Calculated properties

With r²SCAN, we obtain for rhombohedral K2RbBiF6 (space group #146) ((11-20) plane strained biaxially by +1%) (remark: without LO-TO splitting) a top optical phonon of 424 cm-1. With rVV10, we obtain for PtCuAl2 (space group I4/mmm) (remark: without LO-TO splitting) a top optical phonon of 278 cm-1. With SOGGA, we obtain for RuZn2Ga (space group P63/mmc) a volume of 15 Å³/atom. Calculations on TiMnSb (space group P4/nmm) with HSE06 yield a lowest optical phonon at the zone centre (negative if imaginary) of 115.6 cm⁻¹.